Within DD-PBE0, C18H10F6 [P-1] is found to have a calculated bandgap of 2.93 eV. Within MN12-SX, F6 Mg1 Mn1 [P312, No. 149] is found to have a calculated bandgap of 5.28 eV. Within CHGNet 0.3.0 (machine-learned potential), Fe1 Ga1 O4 [I41md, No. 109] is found to have a volume per atom of 10.4 Å^3/atom. Within GGA-PBEsol, δ-AuSn is found to have a DOS within ~0.2 eV of EF of 0.321 states/eV per atom, a Fermi-surface average of vF of 11.41 10⁵ m/s, a Voigt–Reuss–Hill shear modulus of 23.41 GPa, an aggregate Young's modulus Y (VRH) of 64.66 GPa, a C11 of 111.0 GPa and a C12 of 82.99 GPa. In the lab, AuSn (P63/mmc) shows a Young's modulus of 71 GPa (δ, bulk specimen, resonance). Within HSE06 hybrid DFT, In1 Mg3 N3 [P63/mmc, No. 194] is found to have a volume per atom of 14.6 Å^3/atom. ordered Mg0.25Cd0.5Zn0.25S [P-42m, No. 111] (using the MgCd2ZnSe4 cell parameters) was studied in GAM, where its Voigt–Reuss–Hill shear modulus equals 18.04 GPa, its aggregate Young's modulus Y (VRH) equals 42.89 GPa, its C11 equals 42.58 GPa, its C12 equals 13.01 GPa and its C13 equals 13.26 GPa. Co4Al3Si [P4/mmm] was studied in DFT-LDA, where its DOS within ~0.2 eV of EF equals 0.629 states/eV per atom, its spin polarization ratio near the Fermi energy equals 6.34 %, its Voigt–Reuss–Hill shear modulus equals 91.22 GPa, its aggregate Young's modulus Y (VRH) equals 240.0 GPa, its C11 equals 299.6 GPa and its C12 equals 173.0 GPa. Al2 Ru1 [I4/mmm, No. 139] (+1.5% equibiaxial strain in (100)) was studied in PET-OMat-S (machine-learned potential), where its volume per atom equals 14.3 Å^3/atom.